DFT results

crystal	space group	system	functional	result
monoclinic Ca2Si2As3Br3	Cm, No. 8	-	PET-OMat-S (machine-learned potential)	average volume per atom 29 A^3/atom
Bi3SbTe3Se3	-	isolated sheet	HSE06	theoretical bandgap energy 0.9 eV